| compound | case | method | remark | adsorption energy before reaction (negative if bound) [eV] | reaction energy (from the separated reactants to the separated products) [eV] | reaction energy (from the separated reactants to the adsorbed products, before desorption) [eV] |
|---|---|---|---|---|---|---|
| α-cristobalite SiO₂(101) with single silanols (one OH per surface Si) at 4.9 per nm² | reaction O-Co(C5H5)* + H2 → O-CoH* + CpH (co-reactant's ligand exchange; following O-H* + CoCp2 → O-Co(C5H5)* + CpH; the grafted Co is bonded to one O and one OH of the surface), 1.63 nm² cell | HSE06-D3(BJ)//r2SCAN+rVV10 | not checked against measurements; its electronic state is in doubt; the reference surface isn't in its lowest form | -0.13 | 0.90 | 0.44 |